First-principles data

* CaRh2GaSi [P4/nmm], (100) surface, 6.2 Å film: r2SCAN+SOC electron work function 4.16 eV
* BaIrPtGa2 [P4/nmm], (100) surface, 6.6 Å film: r2SCAN-L electron work function 3.46 eV
* cerium disilicide(110) surface [I4$_{1}$/amd, tetragonal], 7.1-Å-thick slab: DFT-r2SCAN electron work function 3.71 eV
* ZrPd$_{4}$Zn$_{5}$(110) surface [P4/mmm, tetragonal], 6.5-Å-thick slab: DFT-HSE06 electron work function 4.38 eV
* LaIr$_{4}$Ge$_{6}$(001) surface [I$\bar{4}$2m, tetragonal], 4.5-Å-thick slab: optB88-vdW electron work function 4.78 eV
* MgScZrIr(110) surface [F$\bar{4}$3m, cubic], 9.4-Å-thick slab: DFT-HSE06 electron work function 3.91 eV
* SrAu$_{5}$Zn, (100)-oriented film, ~11 Å thick: DFT-r2SCAN electron work function 4.53 eV
* Y$_{6}$Bi$_{3}$TeSe$_{2}$(010) surface [C2/m, monoclinic], 19.2-Å-thick slab: DFT-PBEsol electron work function 3.32 eV